{"formula": "CsPbTl", "sg": "I-42m, No. 121", "xc": "r2SCAN", "computed energy band gap [eV]": 0.00}
{"formula": "spinel NiFe2O4", "sg": "Fd-3m", "xc": "r2SCAN+U", "average volume per atom [Å³/atom]": 10.8}
{"formula": "K2O13V5", "sg": "C2, No. 5", "xc": "r2SCAN+U", "calculated density [g/cm^3]": 2.33, "energy relative to the most stable decomposition products [meV/atom]": 61}
{"formula": "CrO8Se2Tl", "sg": "P-3, No. 147", "xc": "r2SCAN+rVV10", "E_f [eV atom⁻¹]": -1.15}
{"formula": "BBe4P", "sg": "I41/amd, No. 141", "xc": "r2SCAN", "calculated density [g/cm^3]": 2.24, "cohesive energy Ec [eV atom⁻¹]": 4.27, "total DOS at the Fermi energy [per eV per atom]": 0.008}
{"formula": "shandite Rh3S2Sn2", "experiment": "density 8.243 g/cm³ (trigonal, X-ray density)", "xc": "r2SCAN", "calculated density [g/cm^3]": 8.14, "energy relative to the most stable decomposition products [meV/atom]": 15, "cohesive energy Ec [eV atom⁻¹]": 4.66, "total DOS at the Fermi energy [per eV per atom]": 0.53}
{"formula": "F11Ge2Tl3", "sg": "I4/mmm, No. 139", "xc": "r2SCAN", "calculated density [g/cm^3]": 5.82, "cohesive energy Ec [eV atom⁻¹]": 3.96}
{"formula": "Li2Mg2V3F12", "sg": "P-31m", "xc": "r2SCAN+U", "average volume per atom [Å³/atom]": 11.3}
{"formula": "tetragonal Bi2Pd", "experiment": "band gap 0 eV (β, a metal, no gap)", "xc": "PBE", "computed energy band gap [eV]": 0.00}
{"formula": "CuV2O4", "sg": "Fd-3m", "xc": "r2SCAN", "largest atomic magnetic moment [μ_B]": 1.30, "spontaneous magnetization [T]": 0.49, "abs((N_↑ − N_↓)/(N_↑ + N_↓)) at EF [%]": 100, "ferromagnetic stabilization energy relative to the lowest competing magnetic order [meV per magnetic atom]": 22}
{"formula": "HO2RaV", "sg": "Cmcm, No. 63", "xc": "r2SCAN+U+rVV10", "largest atomic magnetic moment [μ_B]": 1.21, "spontaneous magnetization [T]": 0.00, "ferromagnetic stabilization energy relative to the lowest competing magnetic order [meV per magnetic atom]": -114}
{"formula": "AuPSe4", "sg": "P42/mcm, No. 132", "xc": "r2SCAN+rVV10", "remark": "the crystal is unstable", "negative of the reaction energy for O2 uptake [eV per molecule]": 6.10}
{"formula": "Y2FeSi2", "sg": "C2/m", "xc": "r2SCAN", "largest atomic magnetic moment [μ_B]": 2.38, "spontaneous magnetization [T]": 0.00, "abs((N_↑ − N_↓)/(N_↑ + N_↓)) at EF [%]": 0.0, "ferromagnetic stabilization energy relative to the lowest competing magnetic order [meV per magnetic atom]": -63}
{"formula": "LaPtAu", "sg": "Pmma", "xc": "r2SCAN+rVV10", "average volume per atom [Å³/atom]": 23.0}
{"formula": "tetragonal CrF3Rb perovskite", "xc": "r2SCAN+U+rVV10", "net spin moment [μB/atom]": 0.00}
{"formula": "Li3LuNd2S4Se2", "sg": "P-3m1, No. 164", "xc": "r2SCAN", "calculated density [g/cm^3]": 4.80, "energy relative to the most stable decomposition products [meV/atom]": 31}